First-principles data

crystal & symmetry & case & functional & work function [eV] \\
\hline
Sc$_3$RuCo$_2$Sn$_3$ & P-62m & (10-10) slab, 6.4 Å film & vdW-DF2 & 3.51 \\